With DFT-r2SCAN, we obtain for an O atom (bonded to 3 In; 3.68 Å from the defect) at interstitial H (charge +1; as a hydroxyl; nearest metals Zn at 2.5 Å, Zn at 2.5 Å, Zn at 2.7 Å, Zn at 2.7 Å and In at 2.8 Å) in a-InZnO (In:Zn = 1:2) (remark: not checked against measurements; a learned potential made the glass; without the cell's charged background, about 0.2 eV higher per unit of positive charge; with the core hole its sign may differ) an initial-state O 1s binding-energy shift (relative to its element's mean in the defect-free film) of -0.62 eV and an initial-state O 1s binding-energy shift (relative to the same atom without the defect) of -0.15 eV.
With PBEsol ΔSCF on r2SCAN geometries, we obtain for zinc incorporated on the indium sublattice complexed with tungsten incorporated on the indium sublattice (Zn_In–W_In) in bixbyite In2O3 [Ia-3, #206] (charge +2, on the In site with 6 O at 2.13 to 2.23 Å, atom: Zn with 4 O at 1.96 to 2.15 Å, part of the defect) (remark: such values missed their lab check, which had only other elements) a core-level Zn 2p binding-energy shift (relative to Zn on In's site at charge -1) of 1.33 eV.
With RPBE//rev-vdW-DF2, we obtain for the reaction Pt(MeCp)(CH3)3(g) + CH3CH2OH(g) → Pt(s) + cyclo[C(CH2)CHCHCHCH](g) + CH3CHO(g) + 3 CH4(g) (remark: this method missed its lab check, putting depositions too far uphill) an electronic reaction energy of -1.53 eV, a reaction free energy with each gas at 1 bar (200 °C) of -3.65 eV, a reaction free energy with each gas at 1 bar (300 °C) of -4.04 eV and a reaction free energy with each gas at 1 bar (400 °C) of -4.42 eV.
Calculations on Re impurity in RhSi [Pnma, #62] (chemical potentials bounded by the elemental phases or spontaneous vacancy formation, competing compounds not considered) with PBEsol on r2SCAN geometries (remark: the same calculation in r2SCAN missed its lab check) yield an equilibrium activation energy of diffusion by Rh vacancies, from its most stable site (Rh-rich) of 5.65 eV and an equilibrium activation energy of diffusion by Rh vacancies, from its most stable site (Si-rich) of 3.88 eV.
Calculations on ruthenium incorporated on the titanium sublattice (Ru_Ti) in tetragonal SrTiO3 (charge +2, spin 1, about C1 symmetry, nucleus: O with 1 Ru at 1.88 Å, 1 Ti at 2.12 Å and 2 Sr at 2.70 to 2.73 Å, 1.88 Å from the atom with the most spin) with r2SCAN on HSE06 geometries (remark: some of the distortion may be the host's own) yield a quadrupole coupling eQVzz/h of ¹⁷O of -2.93 MHz and a net spin on the atom (in its Voronoi cell) of 0.092 electrons.
With rev-vdW-DF2, we obtain for an ordered monolayer of the silanetriol C6H3F5O3Si (O-H* + R-Si(OH)3 → O-Si(OH)2R* + H2O, R = pentafluorophenyl) on 4H-SiC(0001), with one OH on each top Si atom (remark: this kind of calculation missed its lab check; on the hexagonally stacked one of this polytype's two terraces; the silanes aren't cross-linked) a packing density with the lowest energy per molecule (out of 3.05, 3.49 and 4.07) of 3.05 molecules/nm².
With LAK on r2SCAN geometries, we obtain for BP (F-43m) at 3.12% O occupancy of the P site (1.3×10²¹ O atoms per cm³) (neutral dopant in a 3m configuration, repeated periodically, cell clamped at the dopant-free r2SCAN lattice, SO coupling ignored) (remark: not checked against measurements) a dopant scattering potential for electrons (rms matrix element times cell volume, between states 0.69 Å⁻¹ apart and 0.04 eV from the band edge) of 94 eV Å³.
Calculations on an H atom (neighbours Zn at 1.64 Å (which has 2 O), Zn at 2.25 Å (4 O); nearest O at 2.83 and 2.85 Å) at an O vacancy holding one H (charge 0; as H on metal; the missing O was bonded to 4 Zn; nearest metals Zn at 1.9 Å, Zn at 2.0 Å, Zn at 2.1 Å, Zn at 2.4 Å and Zn at 3.6 Å) in a-GaZnO (Ga:Zn = 1:5) with DFT-r2SCAN (remark: a learned potential made the glass; this form is never the stable one in HSE06) yield a net s spin on the atom (in its PAW sphere) of 0.021 electrons.
With DFT-r2SCAN, we obtain for an O atom (bonded to 3 In and 1 Zn; 3.50 Å from the defect) at interstitial H (charge +1; as a hydroxyl; nearest metals In at 2.6 Å, In at 2.6 Å, In at 2.6 Å, Ga at 2.7 Å and In at 2.8 Å) in amorphous 3:1:1 indium-gallium-zinc oxide (remark: such values missed their lab check; a learned potential made the glass; includes a lasting rearrangement of the glass) a quadrupole coupling C_Q of ¹⁷O of 2.27 MHz and a field-gradient asymmetry η of 0.82.
With RPBE on rescaled r2SCAN geometries, we obtain for Br at a vacancy trap site in Al [Fm-3m, #225] (Br coordinated by 12 Al, vacancy formation energy included, Br from HBr releasing H2) (remark: not checked against measurements) a solution energy (without zero-point energy) of 2.60 eV and a solution energy (with zero-point energy from r2SCAN) of 2.59 eV.
Calculations on a free-standing [10-10] nanowire (d = 0.46 nm) of Al3Ir [P63/mmc, #194] (8 atoms per unit cell, composition Al6Ir2, T = 300 K, transport along the wire axis) with PBEsol + non-self-consistent spin-orbit coupling on rescaled r2SCAN geometries (remark: not checked against measurements; partly reconstructed from the ideal cut; run without spin, though it may be magnetic) yield a ballistic conductance of 2.85 G₀, a ballistic conductance per cross-sectional area of 1.34 ×10¹⁵ S/m², a ratio to the bulk's ballistic conductance per area of 5.14 and a ratio to the bulk's conductivity (at the same constant relaxation time) of 3.47.
Calculations on solid Mg(C7H19Si2)2(C4H10O) (C7H19Si2 has SMILES C[Si](C)(C)[CH-][Si](C)(C)C, C4H10O has SMILES CCOCC) (molecular solid, space group C2221, 2 formula units in the primitive cell) with rev-vdW-DF2 yield a density of 1.034 g/cm³, a shortest lattice constant of 9.588 Å, a middle lattice constant of 16.533 Å and a longest lattice constant of 16.914 Å.